Computed values

A dilute Mn solute in In3Te (Imma) was studied in r2SCAN+rVV10 (remark: it replaces In; with a chemical potential of 0.0 eV for the replaced atom), where its enthalpy of dissolution of the solute from its elemental form equals 0.30 eV.
A dilute Cu solute in V3CP (Cmcm) was studied in r2SCAN (remark: it replaces P; with a chemical potential of -1.99 eV for the replaced atom), where its enthalpy of dissolution of the solute from its elemental form equals 0.04 eV.